Simulation summary

ordered NiGe₀.₅Si₀.₅ (Pmn2₁), +3% equibiaxial strain in (001)
functional: PBE
V/N: 13.3 Å^3/atom

Ge₂Sc₂Te₅ (P3̄m1)
functional: rev-vdW-DF2
V/N: 28.5 Å^3/atom

Cu3Bi2PS6 (P-3m1)
functional: PBEsol
V/N: 17.8 Å^3/atom

ordered Ge₀.₅SiSn₀.₅C (Imm2)
functional: PET-OMAD-S (machine-learned potential)
V/N: 15.0 Å^3/atom

HfSnTe₃S (Pm)
functional: r2SCAN+D3(BJ)
V/N: 30.7 Å^3/atom

wurtzite GaSb, under 2 GPa
functional: PET-MAD-S 1.6 (machine-learned potential)
V/N: 27.9 Å^3/atom

WS₃ (P6/mmm)
functional: PBEsol
V/N: 27.3 Å^3/atom

Al2PAs (P-4m2), -1.2% biaxial strain in the (001) plane
functional: PET-MAD-S 1.6 (machine-learned potential)
V/N: 21.4 Å^3/atom